Computed values

PBE predicts that orthorhombic Mn5Au4Si6 (Immm) has a volume per atom of 15 Å^3/atom.
GFN1-xTB (tight binding) predicts that GaInN2 (R-3m) (-3.6% biaxial strain in the (0001) plane) has an energy relative to the unstrained structure of 22.57 meV atom⁻¹ and a mean in-plane normal stress in the tension-positive convention of -8.464 GPa.
revPBE predicts that rock-salt TaC (Fm-3m) has a DOS within ~0.2 eV of EF of 0.320 states/eV per atom and a mean magnitude of the group velocity on the Fermi surface of 9.537 10⁵ m/s.
LAK gives tetragonal Sn2PbSi (P-4m2) (cell parameters taken from Sn2GeSi) a DOS within ~0.2 eV of EF of 0.033 states/eV per atom.
PW91 gives trigonal HfZrSnO6 (P3m1) a calculated minimum direct band gap of 3.034 eV.
PBE gives trigonal Cu2ScAlO4 (P-3m1) a ΔEf of -2.1 eV per atom.
PBE+U gives orthorhombic Mn2SO4 (Pnma) a ΔEf of -1.8 eV per atom.
optB86b-vdW gives trigonal KZnLuH6 (P3m1) a calculated minimum direct band gap of 1.583 eV.